DFT results

Li2PO2N (Cmc21) by r2SCAN meta-GGA => V/N 9.5 Å3/atom
rhombohedral AlCrV2O6 (R3, no. 146) by r2SCAN+U => vibrational contribution to the free energy at 50 K 77 meV/atom, vibrational contribution to the free energy at 100 K 77 meV/atom, vibrational contribution to the free energy at 200 K 72 meV/atom, vibrational contribution to the free energy at 298 K 61 meV/atom, vibrational contribution to the free energy at 600 K -7 meV/atom, vibrational contribution to the free energy at 1000 K -152 meV/atom
monoclinic AgZnAsS3 (Cc, no. 9), temperature: 300 K by r2SCAN meta-GGA => phonon frequency below which 50% of the heat is carried 23 cm-1, phonon frequency below which 90% of the heat is carried 106 cm-1
hexagonal SrHfSi3O9 (P-6c2, no. 188) by r2SCAN meta-GGA (remark: signs depend on the cell's orientation) => electronic contribution to the electro-optic coefficient r22 -0.15 pm/V
triclinic Ca2(Se2O5)(SeO3) (P-1, no. 2) by r2SCAN meta-GGA => V/N 15.1 Å3/atom
cubic Nd3Sb5O12 (I-43m, no. 217) by r2SCAN meta-GGA => maximum phonon wavenumber 705 cm-1, zone-center wavenumber νLO of the highest longitudinal mode 694 cm-1, centroid of the phonon DOS 299 cm-1, θD (from mean phonon frequency) 574 K, largest phonon band gap 20 cm-1, zero-point vibrational energy 55.6 meV/atom
tetragonal Sc2P3N7 (P-42_1m, no. 113) by r2SCAN meta-GGA (remark: signs depend on the cell's orientation) => electro-optic tensor element r63 0.26 pm/V, electro-optic tensor element r41 -0.08 pm/V
orthorhombic Sr4N2S (Cmcm, no. 63) by r2SCAN meta-GGA => ε∞ 5.92, ionic dielectric constant 20.0, n 2.43, double refraction 0.115, electronic zero-frequency reflectivity R(0) 0.174, electronic polarisability 24.1 Å³ per formula unit